Computed values

crystal  symmetry  system  theory  remark  result
Li2O  Fm-3m  Ge substituting for O, 1 in 16  DFT-LDA  doubtful: it includes the strain energy of another functional's geometry  ΔE_sub 10.45 eV
monoclinic Ga4Al4N7P  Cm  neutral Al vacancy defect (Vac_Al) (site 2 of 4), supercell of 32 atoms  HSE06 hybrid DFT  doubtful: a label or description may not fit the structure that was computed  calculated largest Eg near the Fermi energy 0.338 eV; calculated gap between the highest occupied and lowest unoccupied levels 0.000 eV; net spin magnetic moment per cell 0.111 μ_B; largest local spin magnetic moment μ_spin 0.291 μ_B
In3Ga5Se4S4  P3m1  Bi substituting for Se (site 4 of 4), 1 in 12  r2SCAN+D3(BJ)  -  ΔE_sub 2.58 eV
V3Ga2  -  (100) film, slab thickness of about 10 Å  DFT-LDA  -  N(E) within ~0.2 eV of EF 0.942 states/eV per atom
orthorhombic ScTeSe  Cmcm  -  HSE06 hybrid DFT  -  calculated VBM–CBM gap 0.00 eV
hexagonal La3FeGa3Ge2  P-62m  (10-10) surface plane, film 6.2 angstroms in thickness  r2SCAN+rVV10  -  work function φ 3.38 eV
chalcopyrite zinc silicon phosphide  I-42d  Pb on the Si site (Pb_Si), 1/8 substitution  r2SCAN meta-GGA  -  length of lattice vector a 5.416 Å; unit-cell edge length c 10.60 Å; ⟨dNN⟩ (dopant site, 4-fold coordination) 2.542 Å; atomic volume change ΔΩ/Ω0 2.969 %
orthorhombic TaNb3O8  Immm  (001) surface plane, film 7.0 angstroms in thickness  PBEsol+DMFT  -  largest local d moment surviving at long times in the paramagnet 0.303 μ_B; max. d-shell μ_inst 1.516 μ_B; mass enhancement m*/m 1.290
trigonal Ca3AuAl3Ge2  P31m  Tl on the Al site (Tl_Al), 1/9 substitution  r2SCAN meta-GGA  -  length of lattice vector a 7.027 Å; unit-cell edge length c 4.401 Å; ⟨dNN⟩ (dopant site, 12-fold coordination) 3.132 Å; atomic volume change ΔΩ/Ω0 2.019 %
tetragonal PbSe2 (lead diselenide)  I4/mcm  (100) surface plane, film 12.8 angstroms in thickness  HSE06 hybrid DFT  doubtful: it includes the strain energy of another functional's geometry  γ_surf 0.32 J/m^2
RhCoPt2  R-3m  (11-20) surface, 8.1 Å film  BEEF-vdW  doubtful: it includes the strain energy of another functional's geometry  γ_surf 2.02 J/m^2
monoclinic Hf2Ni3Cu4  C2/m  (001) surface plane, film 12.0 angstroms in thickness  HSE06 hybrid DFT  doubtful: it includes the strain energy of another functional's geometry  γ_surf 1.57 J/m^2
tetragonal Zr2BiO2  I4/mmm  (101) surface plane, film 3.5 angstroms in thickness  DFT-LDA  doubtful: it includes the strain energy of another functional's geometry  γ_surf 1.32 J/m^2
cubic Ca2Rh6B  Fm-3m  (111) surface plane, film 9.3 angstroms in thickness  DFT-LDA  -  work function φ 4.25 eV
tetragonal TaNb2  I4/mmm  (001) surface plane, film 4.9 angstroms in thickness  HISS+SOC  -  work function φ 3.51 eV
monoclinic IrN2 (iridium pernitride)  P2_1/c  (001) surface plane, film 6.9 angstroms in thickness  SCAN  doubtful: it includes the strain energy of another functional's geometry  γ_surf 0.41 J/m^2